Simulation summary

With r²SCAN+U, we obtain for Cr$_{4}$Ti$_{5}$SiO$_{18}$ (P$\bar{1}$) a magnetic moment of 0.00 μB/atom.
With r²SCAN+rVV10, we obtain for La3Au3Sb4 (I-43d) a ΔE$_{f}$ of -1.09 eV per atom.
Calculations on Cs$_{2}$HgZn$_{2}$SiTe$_{6}$ (C2/c) (temperature: 300) with Boltzmann equation in r²SCAN+rVV10 yield a BTE-calculated mean phonon thermal conductivity κ$_{ph}$ at 300 K using the r²SCAN functional of 0.38 W m-1 K-1, a smallest eigenvalue of the κ$_{L}$ tensor at 300 K (r2SCAN-BTE) of 0.24 W m-1 K-1, a ratio of maximum to minimum directional lattice thermal conductivity at 300 K from the Boltzmann transport equation with the r2SCAN functional of 1.95, a mean fractional phonon linewidth ⟨Γ/ω⟩ at T = 300 K from vdW-corrected r²SCAN of 3.5 % and a coherence fraction κ$_{C}$/(κ$_{P}$ + κ$_{C}$) at 300 K in vdW-corrected r2SCAN of 34 %.
With DFT-r2SCAN, we obtain for Cd2HfNbO6 (R-3) a modulus of rigidity (G) of 28 GPa and a modulus of elasticity of 77 GPa.
Calculations on Y2WN4 (Pnma) with DFT-r2SCAN yield a B$_{0}$ of 135 GPa.
With DFT-r2SCAN, we obtain for Li$_{5}$TaO$_{5}$ (C2/m) a magnetic moment of 0.00 μB/atom.
With DFT-HSE06, we obtain for Pb$_{2}$ZrO$_{4}$ (Ccce) a ΔE$_{f}$ of -2.07 eV per atom.
Calculations on SrCa2PbTe4 (P4/mmm) with Meep, on r²SCAN+rVV10 with the gap of HSE06 yield a polarization extinction ratio (PER) of the wire grid at 248 nm of 36.9 dB and a WGP transmittance at 248 nm of 43 %.
With r²SCAN+rVV10, we obtain for GeSbS (P222$_{1}$) a theoretical density of 4.61 g/cc, an E$_{hull}$ (compound itself excluded from the hull) of -6 meV/atom and a cohesion energy of 3.52 eV per atom.
Calculations on Lu$_{2}$Rh$_{3}$Al$_{9}$ (Cmcm) with DFT-r2SCAN yield a B$_{0}$ of 132 GPa.
With r²SCAN+U, we obtain for TlPbCuSiO$_{4}$ (Pc) a magnetic moment of 0.00 μB/atom.
With DFT-r2SCAN, we obtain for MgAg$_{3}$Ga$_{2}$ (Pmmn) a modulus of rigidity (G) of 26 GPa and a modulus of elasticity of 69 GPa.
With DFT-r2SCAN, we obtain for Ag$_{2}$GeO$_{3}$ (silver metagermanate) (P2$_{1}$2$_{1}$2$_{1}$) a modulus of rigidity (G) of 17 GPa and a modulus of elasticity of 49 GPa.
Calculations on CuAu$_{2}$NbTe$_{4}$ (P$\bar{4}$2m) (temperature: 600, bands: hse06, carriers: electrons, doping: 19) with phonons at Γ and the response to a field (r²SCAN) yield a static permittivity entered in the AMSET transport calculation of 10.2 and an effective polar optical phonon energy of 12 meV.
Calculations on Mn$_{2}$Ni$_{8}$Ga$_{3}$Al$_{2}$Si (R3m) with DFT-r2SCAN yield a B$_{0}$ of 168 GPa.
Calculations on Li$_{3}$Se$_{4}$ (P$\bar{6}$m2) with r²SCAN+rVV10 yield a volume per atom of 20.6 A^3/atom.